With r2SCAN meta-GGA, we obtain for an O atom (bonded to 3 In; 3.55 Å from the defect) at an O vacancy (charge 0; the missing O was bonded to 1 In and 3 Ga; nearest metals In at 1.8 Å, Ga at 2.0 Å, Ga at 2.3 Å, Ga at 2.3 Å and Zn at 3.5 Å) in non-crystalline In–Ga–Zn oxide with [In]:[Ga]:[Zn] = 2:3:1 (remark: not checked against measurements; a learned potential made the glass; with the core hole its sign may differ) an initial-state contribution to the O 1s binding energy shift from the average over O atoms in the defect-free film of -0.62 eV and an initial-state contribution to the O 1s binding energy shift, referenced to the same atom with no defect present of -0.23 eV.
With r2SCAN meta-GGA, we obtain for an O atom (bonded to 2 In, 1 Ga and 1 Zn; 2.73 Å from the defect) at interstitial H (charge -1; as H on metal; nearest metals Zn at 1.7 Å, In at 1.8 Å, Zn at 2.8 Å, In at 2.8 Å and Ga at 2.9 Å) in amorphous InGaZnO4 (a-InGaZnO4) (remark: not checked against measurements; a learned potential made the glass; usually not the lowest form at this charge; without the cell's charged background, about 0.2 eV higher per unit of positive charge; with the core hole its sign may differ) an initial-state contribution to the O 1s binding energy shift from the average over O atoms in the defect-free film of 0.15 eV and an initial-state contribution to the O 1s binding energy shift, referenced to the same atom with no defect present of -0.33 eV.